Simulation summary

## NaAgPtF₆ (space group P312, No. 149)
DD-PBE0 results
calculated E_g^dir: 6.115 eV

## V₃PtN (space group Pm3̄m, No. 221)
PET-MAD-S 1.6 (machine-learned potential) results
lowest optical phonon frequency at Γ (imaginary shown as negative): 157.7 1/cm

## Li2Al2SiGe (space group P-4m2)
PBEsol results
shear sound speed (polycrystalline): 4.410 km s⁻¹
Debye temperature derived from elastic moduli: 558.7 K

## SiS₂ (space group P3₂21, No. 154)
LDA results
calculated band gap: 2.09 eV